crystal  symmetry  case  method  remark  result
4H-SiC  P63mc  O on C's site next to interstitial O, 4H polytype, charge +1, spin 1/2, on the hexagonal site of C, about Cs symmetry, nucleus: Si with 4 C at 1.88 to 1.90 Å, 3.05 Å from the atom with the most spin, mean of 2 alike  HSE06 hybrid DFT  this charge is never the stable one  Voronoi atomic spin population ρ 0.009 electrons; integrated s spin density inside the atomic PAW sphere 0.002 electrons; l = 1 component of the spin population in the atom's PAW sphere 0.002 electrons
Si2N2O  Cmc21  O on N's site next to a vacancy of N, charge -1, spin 1/2, about C1 symmetry, nucleus: Si with 1 O at 1.64 Å and 3 N at 1.69 to 1.75 Å, 3.31 Å from the atom with the most spin  DD-PBE0 on HSE06 geometries  -  Voronoi atomic spin population ρ 0.020 electrons
β-Si<sub>3</sub>N<sub>4</sub>  P6<sub>3</sub>/m  complex of P substituting for Si and a N vacancy, charge -1, spin 1/2, on the N site with 3 Si at a mean 1.74 Å, about C1 symmetry, nucleus: Si with 4 N at 1.71 to 1.74 Å, 3.03 Å from the atom with the most spin  PBEsol on HSE06 geometries  this charge is never the stable one  Voronoi atomic spin population ρ 0.012 electrons
diamond cubic Si  Fd-3m  interstitial Re, charge -1, spin 1, about Td symmetry, nucleus: Si with 4 Si at 2.35 to 2.36 Å, 4.49 Å from the atom with the most spin, mean of 12 alike  HSE06 hybrid DFT  sensitive to the k-mesh  Voronoi atomic spin population ρ 0.011 electrons; integrated s spin density inside the atomic PAW sphere 0.003 electrons; l = 1 component of the spin population in the atom's PAW sphere 0.001 electrons; d-orbital spin population in the atom's PAW sphere 0.001 electrons
m-HfO<sub>2</sub>  -  Fe interstitial defect, charge +2, spin 2, about Ci symmetry, nucleus: Hf with 7 O at 2.04 to 2.22 Å, 2.99 Å from the atom with the most spin, mean of 2 alike  HSE06 hybrid DFT  -  Voronoi atomic spin population ρ -0.001 electrons; d-orbital spin population in the atom's PAW sphere -0.002 electrons
zinc blende SiGe  F-43m  complex of B substituting for Ge and a Si vacancy, an ordered alloy, charge 0, spin 1/2, about Cs symmetry, nucleus: Ge with 3 Si at 2.39 to 2.40 Å, with the most spin  DD-PBE0 on HSE06 geometries  -  Voronoi atomic spin population ρ 0.378 electrons
alpha-quartz SiO<sub>2</sub>  P3<sub>2</sub>21  P substituting for O, charge +1, spin 1, about C1 symmetry, nucleus: Si with 3 O at 1.58 to 1.60 Å and 1 P at 2.21 Å, 2.21 Å from the atom with the most spin  DD-PBE0 on HSE06 geometries  the ground state is unsure  Voronoi atomic spin population ρ 0.049 electrons
InGaZnO<sub>4</sub>  P2/m  F interstitial defect, Ga and Zn ordered in rows, charge 0, spin 1/2, about Cs symmetry, nucleus: Zn with 4 O at 1.96 to 1.99 Å, 3.53 Å from the atom with the most spin, mean of 2 alike  r²SCAN on HSE06 geometries  -  Voronoi atomic spin population ρ 0.007 electrons
zinc blende GaP  F-43m  gallium–phosphorus divacancy, charge -3, spin 1/2, about Cs symmetry, nucleus: Ga with 3 P at 2.39 to 2.41 Å, with the most spin  HSE06 hybrid DFT  -  Voronoi atomic spin population ρ 0.416 electrons; integrated s spin density inside the atomic PAW sphere 0.151 electrons; l = 1 component of the spin population in the atom's PAW sphere 0.182 electrons; d-orbital spin population in the atom's PAW sphere -0.002 electrons
zinc blende GaAs  -  Ga vacancy, charge -1, spin 1, about C3v symmetry, nucleus: Ga with 4 As at 2.45 to 2.46 Å, 4.86 Å from the atom with the most spin, mean of 3 alike  PBEsol on HSE06 geometries  probably depends on the cell's size  Voronoi atomic spin population ρ 0.001 electrons